Computed values

| compound | symmetry | system | theory | ΔE_sub [eV] |
|---|---|---|---|---|
| ZrTiN2 | P4mm, no. 99 | P-for-N substitution (site 3 of 6), 1 in 24 | r2SCAN meta-GGA | 4.39 |